Calculated properties

Formula & Case & Theory & Remark & Net Ir growth per cycle (100 °C) [atoms/nm²] \\
\hline
thermal ALD of iridium from cyclopentadienylbis(ethylene)iridium(I) and NH3 on Ir(211) & doses: 10 Pa for 2 s then 100 Pa for 10 s, with 5 s purges & a mean-field microkinetic model on rev-vdW-DF2 (worse than guessing on published processes) & this model missed its lab check; every site acts as a step edge in the model; the precursor already loosens a ligand as it lands; the model has no sink for the precursor's carbon, so any that stays limits growth; self-limited growth, with solid C favoured & 0.38 \\